Calculated properties

r2SCAN+rVV10 run on P-31m Ta2N(11-2-1) on P63/mmc Cr2AlC(0001) finished: ideal work of separation = 4.89 J/m2, minimum interfacial distance = 2.16 angstrom, Φ(Ta2N) − Φ(Cr2AlC) = -0.364 eV
r2SCAN+rVV10 run on hexagonal CdS(11-20)/AgCd2GaS4(100) interface, lattice match 2 finished: ideal work of separation = 1.10 J/m2, minimum interfacial distance = 2.48 angstrom, interface dipole (ID) = -0.165 eV
r2SCAN+rVV10 run on P21 HfZrO4(001) [ferroelectric hafnia (100)] on P63mc MgTe(10-10) finished: ideal work of separation = 0.587 J/m2, minimum interfacial distance = 2.00 angstrom, interface dipole (ID) = -0.293 eV
r2SCAN+rVV10 run on P-6m2 WN(10-12) on I-4 ZnIn2Se4(100), fit 2 (remark: this method failed a lab check: work of separation) finished: ideal work of separation = 2.11 J/m2